With CCSD(T)//PBE0-D3(BJ), we obtain for the gas-phase reaction MoF5(SH) → MoF5 + SH (remark: not checked against measurements) a ΔH_diss(298 K) of the bond of 124.3 kJ/mol.